N12 predicts that GaScSi2 [P-3m1, no. 164] has an enthalpy of formation of -0.44 eV per atom.

RPA@r2SCAN gives RuAlO3 [Pm-3m, no. 221] an enthalpy of formation of -0.71 eV per atom.

HSE06 gives Pd6AlSb [Amm2] (remark: doubtful: it includes the strain energy of another functional's geometry) an enthalpy of formation of -0.69 eV per atom.

PET-OMat-S (machine-learned potential) gives GaPt6Nb [P4/mmm, no. 123] an enthalpy of formation of -0.57 eV per atom.